| Crystal | Symmetry | System | Theory | Remark | Result |
|---|---|---|---|---|---|
| interstitial In in amorphous Ta$_{39}$Al$_{14}$N$_{47}$ | - | relaxed from the largest voids, mean over sites | DFT (r2SCAN) | a learned potential made the glass | Bader charge of In at the transition state of the easiest hop 0.11 e; Bader atomic volume of In at the saddle point of the lowest-barrier jump 19.9 Å3; magnetic moment of In at the easiest hop's saddle 0 μB; shortest interatomic distance to In at the saddle point of the minimum-barrier jump 2.24 Å |
| CoSi2 | Fm-3m | In migration by the interstitial mechanism | DFT (r2SCAN) | - | Bader charge on In in the most stable configuration 0.52 e; magnetic moment of In in the lowest-energy state 0 μB; defect relaxation volume in the ground state 21.5 Å3; closest In-Co contact in the lowest-energy structure 2.44 Å; closest In-Si contact in the lowest-energy structure 2.51 Å |
| WC | No. 187 | interstitial In (In$_{\mathrm{i}}$) diffusion | DFT (r2SCAN) | - | q$_{Bader}$(In) at the transition state 0.30 e; In magnetic moment at the saddle point 0 μB; defect relaxation volume in the saddle-point configuration 23.9 Å3; nearest indium-carbon distance at the transition state 2.09 Å; nearest indium-tungsten distance at the transition state 2.34 Å |
| interstitial In in amorphous MoN | - | relaxed from the largest voids, mean over sites | DFT (r2SCAN) | a learned potential made the glass | electrons lost by In at its resting site (Bader analysis) 0.73 e; Bader volume of In at its equilibrium site 16.7 Å3; μ(In) at the equilibrium site 0 μB; first-neighbour distance of the In atom at its local energy minimum 2.19 Å |